AgSe2Cl [P21/c, #14] / r2SCAN+rVV10 / electron effective mass 0.97 m0
CsAgH2Cl4 [I222, #23] / r2SCAN+rVV10 / electron effective mass 0.50 m0
Rb4Sc3PuTe8 [R-3m, #166] / r2SCAN+rVV10 / electron effective mass 11.00 m0
Sr3BiP [Pm-3m, #221] / r2SCAN+rVV10 / electron effective mass 0.07 m0
C16H10Cl4O6Zn [P-1] / r2SCAN+rVV10 / electron effective mass 7.10 m0
AgSn2(PO4)3 [R-3, #148] / DFT-r2SCAN / electron effective mass 0.49 m0
Ba2RhOF6 [Cc, #9] / DFT-r2SCAN / electron effective mass 1.40 m0
Sr6V9O2S22 [P-1, #2] / DFT-r2SCAN / electron effective mass 32.00 m0